First-principles data

r2SCAN ΔSCF on r2SCAN+rVV10 geometries run on amorphous SiO2 after drying, with 1.4 free OH/nm² and exposed, strained Si centers, F atom (in FN; bonded to N; accepting an H bond from O) of reacted NF3 (split into FNO (with O from the slab, with no bond to the surface) and 2 × F (on Si)), coverage = 0.69/nm2 (remark: its lab check passed, but had no case like this; one small patch, and a learned potential made the glass; the surface is metastable, as it has a lower form; other products may be lower; less sure, as electrons probably drifted into a level that the hole pulls down) finished: F 1s core-level binding energy (CLBE, from the surface's pre-adsorption vacuum level, aligned to one measured peak) = 690.29 eV
r2SCAN ΔSCF on r2SCAN+rVV10 geometries run on bare, unpassivated (0001) surface of the α polymorph of Al2O3, F atom (bonded to B, and to Al of the surface) of intact adsorbed BF3, coverage = 0.73/nm2 (remark: its lab check passed, but had no case like this; partly dissociated, with a bond stretched by over 18%) finished: F 1s core-level binding energy (CLBE, from the surface's pre-adsorption vacuum level, aligned to one measured peak) = 691.98 eV
HSE06 ΔSCF on r2SCAN+rVV10 geometries run on pristine p(2×2)-reconstructed Si(100) with buckled dimers, F atom (bonded to Si of the surface; one of 3 alike) of reacted SF4 (split into FS (on Si) and 3 × F (on Si)), coverage = 0.85/nm2 (remark: its lab check passed, but had no case like this; other products may be lower) finished: F 1s core-level binding energy (CLBE, from the surface's pre-adsorption vacuum level, aligned to one measured peak) = 690.26 eV
PBEsol ΔSCF on r2SCAN+rVV10 geometries run on pristine (-111) facet of m-HfO2, F atom (bonded to Hf of the surface) of reacted hexafluorobutadiene (split into C4F5 (on Hf and O) and F (on Hf)), coverage = 0.76/nm2 (remark: its lab check passed, but had no case like this; other products may be lower) finished: F 1s core-level binding energy (CLBE, from the surface's pre-adsorption vacuum level, aligned to one measured peak) = 688.81 eV